Computed values

polar orthorhombic HfO2 (space group No. 29), hafnium-site magnesium next to an oxygen vacancy, in its lowest form at each charge / DD-r2SCAN (remark: not checked against measurements) / relaxation volume ΔV_rel of the 0 charge state: 0.2 Å3 / slope of the defect formation energy versus biaxial strain in the (001) plane (tensile positive) for charge state 0: 67 meV/% / strain derivative of the defect formation energy under uniaxial tension along [100], charge state 0: 36 meV/%
3C-SiC (space group F-43m), Se on C's site, in its lowest form at each charge / r2SCAN (remark: not checked against measurements) / Ω_rel for q = +2 with EF at the valence-band maximum: 13.7 Å3 / relaxation volume in charge state +2 with the Fermi level at the conduction band minimum: 12.8 Å3 / formation energy shift per percent of tensile biaxial (001) strain, q = +2, at EF = EV: -263 meV/% / dE^f/dε under [110] uniaxial tension, charge state +2, EF = EV: -139 meV/%